hydroxylated monoclinic HfO2(001), with 7.6 bridging OH per nm², after adding 7.6 HF per nm², one impact of a neutral 25 eV Ar atom, incident along the normal, on a line that passes 1.80 Å from H 0.1 Å above the top and 0.96 Å from F 0.9 Å below the top, slab at 0 K, at the moment of the greatest force on the projectile / r2SCAN molecular dynamics (remark: one trajectory, not a mean) / projectile force F$_{proj}$: 22.0 eV/Å / d(projectile–nearest F): 1.68 angstrom / instantaneous penetration depth of the projectile from the topmost host atom (negative above it): -0.24 angstrom
OH-terminated α-cristobalite SiO$_{2}$(101) bearing 4.9 single Si–OH groups per square nanometer, Sb atom (in C6H18SbSi2Zn; bonded to Zn and 2 Si) of the adsorbed product of the step O-ZnCl* + Sb(SiMe3)3 → O-Zn(Sb(SiMe3)2)* + SiMe3Cl (earlier: ZnCl2 binds at O-H and loses Cl as HCl), surface concentration Γ = 0.61 nm⁻² / r2SCAN on r2SCAN+rVV10 geometries (remark: the product may have lower forms) / ground-state q$_{Bader}$(Sb): -0.49 e / final-state Bader charge of Sb, including the core-hole charge: -0.64 e / Bader electrons gained by the adsorbate upon core-hole creation (overestimates the charge transfer): 0.14